First-principles data

We ran PET-OMat-S (machine-learned potential) on trigonal NiPdCo [P3m1, #156] and found that its elastic constant C44 is 69.52 GPa, its Poisson's ratio (Hill average) is 0.305, its longitudinal speed of sound in a polycrystal is 5.422 km/s, its transverse speed of sound in a polycrystal is 2.869 km/s and its elastic Debye temperature is 411.1 K.
When tetragonal ordered Si1.5Ge0.5C [I-4m2, #119] is calculated with MACE-MPA-0 (machine-learned potential), the elastic constant C44 is 69.61 GPa, the Poisson's ratio (Hill average) is 0.302, the Vickers hardness (empirical estimate) is 9.898 GPa, the longitudinal speed of sound in a polycrystal is 7.842 km/s, the transverse speed of sound in a polycrystal is 4.175 km/s and the elastic Debye temperature is 586.0 K.
When hexagonal ordered Hf0.5Zr0.5N [P-6m2, #187] is calculated with PET-OMAD-S (machine-learned potential), the elastic constant C44 is 139.0 GPa and the Poisson's ratio (Hill average) is 0.239.
When tetragonal Ag2Y3 [P4/mbm, #127] is calculated with MACE-MPA-0 (machine-learned potential), the elastic constant C44 is 20.75 GPa.
We ran PET-OMAD-S (machine-learned potential) on trigonal ordered Sn0.5Si0.5Pb [P3m1, #156] and found that its elastic constant C44 is 14.94 GPa, its highest zone-centre vibration of the computed cell is 277.9 cm⁻¹ and its energy of mixing from SnSi3 and SnPb3 in the P3m1 structure is 149.8 meV/atom.
We ran GGA-PBE on defect chalcopyrite Al2ZnSe4 and found that its elastic constant C44 is 33.50 GPa, its Poisson's ratio (Hill average) is 0.239, its longitudinal speed of sound in a polycrystal is 4.116 km/s, its transverse speed of sound in a polycrystal is 2.410 km/s and its elastic Debye temperature is 272.7 K.
When tetragonal CrW2HfN2 [P4mm, #99] is calculated with PET-OMat-S (machine-learned potential), the elastic constant C44 is 135.0 GPa, the Poisson's ratio (Hill average) is 0.285, the longitudinal speed of sound in a polycrystal is 5.777 km/s, the transverse speed of sound in a polycrystal is 3.170 km/s and the elastic Debye temperature is 459.5 K.
We ran PET-MAD-S 1.6 (machine-learned potential) on tetragonal GaNaTe2 [I4/mcm, #140] and found that its elastic constant C44 is 12.00 GPa and its Poisson's ratio (Hill average) is 0.312.
We ran Stillinger-Weber (force field) on rhombohedral ordered ZnSe0.2Te0.8 [R3m, #160] and found that its elastic constant C44 is 22.63 GPa, its Poisson's ratio (Hill average) is 0.324, its longitudinal speed of sound in a polycrystal is 4.086 km/s, its transverse speed of sound in a polycrystal is 2.084 km/s and its elastic Debye temperature is 231.2 K.
When rhombohedral MoV2NbO6 [R3, #146] is calculated with PET-OMat-S (machine-learned potential) (remark: doubtful: it relaxed to a cell whose proportions differ from the given one's by over 8%), the elastic constant C44 is 106.8 GPa, the highest zone-centre vibration of the computed cell is 670.2 cm⁻¹, the energy of mixing from V3MoO6 and Nb3MoO6 in the R3 structure is -58.83 meV/atom, the Poisson's ratio (Hill average) is 0.298, the longitudinal speed of sound in a polycrystal is 6.859 km/s and the transverse speed of sound in a polycrystal is 3.682 km/s.
We ran MACE-MPA-0 (machine-learned potential) on tetragonal CoCuYP2 [I-4m2, #119] and found that its elastic constant C44 is 59.02 GPa.
We ran SevenNet-l3i5 (machine-learned potential) on tetragonal ordered Mg0.4Zn0.6O [I-4m2, #119] and found that its elastic constant C44 is 67.45 GPa.
When L10 NiPd is calculated with MACE-MPA-0 (machine-learned potential), the elastic constant C44 is 113.3 GPa, the Poisson's ratio (Hill average) is 0.316, the longitudinal speed of sound in a polycrystal is 5.138 km/s, the transverse speed of sound in a polycrystal is 2.667 km/s and the elastic Debye temperature is 375.6 K.
When trigonal Nb2Hf [P-3m1, #164] is calculated with PET-OMAD-S (machine-learned potential), the elastic constant C44 is 26.41 GPa.
When MnFePtNi5 [P4/mmm] is calculated with MACE-MPA-0 (machine-learned potential), the elastic constant C44 is 127.2 GPa.
We ran PET-OMat-S (machine-learned potential) on PtCuAl2 [P4/mmm] and found that its elastic constant C44 is 70.94 GPa.
We ran GGA-PBEsol on rhombohedral ordered CdS0.4Se0.2Te0.4 [R3m, #160] and found that its elastic constant C44 is 12.43 GPa, its Poisson's ratio (Hill average) is 0.364, its longitudinal speed of sound in a polycrystal is 3.547 km/s, its transverse speed of sound in a polycrystal is 1.639 km/s and its elastic Debye temperature is 178.8 K.
When rhombohedral GaInS3 [R32, #155] is calculated with PET-MAD-S 1.6 (machine-learned potential), the elastic constant C44 is 18.54 GPa, the Poisson's ratio (Hill average) is 0.364, the longitudinal speed of sound in a polycrystal is 5.160 km/s, the transverse speed of sound in a polycrystal is 2.388 km/s and the elastic Debye temperature is 294.2 K.
We ran PET-MAD-S 1.6 (machine-learned potential) on tetragonal MoW2Ta2 [I4mm, #107] and found that its elastic constant C44 is 79.93 GPa, its Poisson's ratio (Hill average) is 0.318, its longitudinal speed of sound in a polycrystal is 4.201 km/s, its transverse speed of sound in a polycrystal is 2.171 km/s and its elastic Debye temperature is 283.4 K.
We ran GGA-PBEsol on Y4As2S3 [P-6m2] and found that its elastic constant C44 is 28.82 GPa, its Poisson's ratio (Hill average) is 0.300, its longitudinal speed of sound in a polycrystal is 4.973 km/s, its transverse speed of sound in a polycrystal is 2.656 km/s and its elastic Debye temperature is 303.7 K.
We ran SevenNet-0 (machine-learned potential) on Pb4SnSe4Te [R3m] and found that its elastic constant C44 is 31.30 GPa and its Poisson's ratio (Hill average) is 0.302.
We ran SevenNet-l3i5 (machine-learned potential) on rhombohedral ordered MgIn0.5Ga1.5O4 [R-3m, #166] and found that its elastic constant C44 is 58.09 GPa, its Poisson's ratio (Hill average) is 0.309, its longitudinal speed of sound in a polycrystal is 6.771 km/s, its transverse speed of sound in a polycrystal is 3.557 km/s and its elastic Debye temperature is 526.1 K.
We ran SevenNet-l3i5 (machine-learned potential) on hexagonal VTl2CS [P-6m2, #187] and found that its elastic constant C44 is 21.50 GPa.
We ran PET-OMat-S (machine-learned potential) on trigonal GaAuTe2 [P3m1, #156] and found that its elastic constant C44 is 9.35 GPa.
When K4CdP2 [R-3m] is calculated with r²SCAN, the elastic constant C44 is 5.57 GPa, the Poisson's ratio (Hill average) is 0.290, the longitudinal speed of sound in a polycrystal is 3.672 km/s, the transverse speed of sound in a polycrystal is 1.998 km/s and the elastic Debye temperature is 200.8 K.
We ran DFT-LDA on AgCrSeTe [R3m] and found that its elastic constant C44 is 22.58 GPa and its largest spin moment on one atom is 2.680 μB.
We ran PET-OMat-S (machine-learned potential) on rhombohedral Al3MgSi8 [R-3m, #166] and found that its elastic constant C44 is 22.91 GPa, its highest zone-centre vibration of the computed cell is 403.0 cm⁻¹, its energy of mixing from MgSi2 and AlSi2 in the R-3m structure is 16.66 meV/atom, its Poisson's ratio (Hill average) is 0.313, its longitudinal speed of sound in a polycrystal is 6.514 km/s and its transverse speed of sound in a polycrystal is 3.401 km/s.
When hexagonal Sn2Cr [P6_222, #180] is calculated with PET-OMat-S (machine-learned potential), the elastic constant C44 is 23.66 GPa.
When trigonal ordered Cd0.5Hg0.5S0.5Te0.5 [P3m1, #156] is calculated with Stillinger-Weber (force field), the elastic constant C44 is 21.16 GPa, the Poisson's ratio (Hill average) is 0.308, the longitudinal speed of sound in a polycrystal is 3.350 km/s, the transverse speed of sound in a polycrystal is 1.764 km/s and the elastic Debye temperature is 191.2 K.
When rhombohedral ordered Ga0.5Al0.5As0.5Sb0.5 [R3m, #160] is calculated with PET-MAD-S 1.6 (machine-learned potential), the elastic constant C44 is 30.22 GPa.
We ran PET-OMAD-S+D3(BJ) (machine-learned potential) on rhombohedral BiSbSTe2 [R3m, #160] and found that its elastic constant C44 is 34.47 GPa and its Poisson's ratio (Hill average) is 0.293.
When trigonal Zn5CdSe6 [P3m1, #156] is calculated with DFT-LDA, the elastic constant C44 is 22.07 GPa.